DFT results

formula  space group  system  functional  remark  result
AgMgGaSe3 (silver magnesium gallium selenide)  #8  (010) facet  DFT-r2SCAN  -  surface energy γ 0.34 J/m²
In2ZrSe3  P21/m  (20-1) surface  r2SCAN+rVV10  -  surface energy γ 0.25 J/m²
LaY2Al9  R-3m  -  anisotropic Eliashberg theory in r2SCAN  -  anisotropic Migdal–Eliashberg critical temperature Tc (r²SCAN, SOC-corrected where applicable) 0.1 K
LiZr3Co3SnBi2  P3m1  -  r2SCAN+rVV10  -  shear modulus μ 76 GPa; modulus of elasticity 191 GPa
Mg2VO3 (magnesium vanadium oxide)  #139  temperature: 300  DFT-r2SCAN  without scattering by spins  r2SCAN Boltzmann-transport lattice thermal conductivity κl along the best-conducting direction at room temperature 38.66 W/m·K; isotope-pure κph at room temperature, averaged over directions (BTE, r2SCAN) 34.70 W/m·K; phononic thermal conductivity κph parallel to the crystallographic a axis at room temperature from the BTE at the r2SCAN level 38.66 W/m·K; b-axis lattice thermal conductivity at room temperature from the Boltzmann transport equation with r2SCAN 38.66 W/m·K; κL along c at room temperature (r2SCAN-BTE) 22.79 W/m·K
NiIn2O4 (nickel indium oxide)  #91  -  r2SCANh  -  magnetization M 0.00 μB per atom
VW6O12  R-3  -  DFT-r2SCAN  -  shear modulus μ 84 GPa; modulus of elasticity 207 GPa
K5AlO4 (potassium aluminum oxide)  #14  -  DFT-HSE06  -  theoretical Eg (direct) 3.73 eV
Sr2Al2TiGeO6(BO3)2  #147  -  DFT-r2SCAN  -  magnetization M 0.00 μB per atom
Rb3ReO5 (rubidium rhenium oxide)  #14  -  DFT-r2SCAN  -  formation energy per atom -1.94 eV/atom
V-Mo-Mn-Fe compound V2Mo6MnFe  #160  (11-20) facet  DFT-r2SCAN  -  surface energy γ 2.70 J/m²
CaHf3C2N2  #166  -  DFT-HSE06  -  theoretical energy band gap 0.00 eV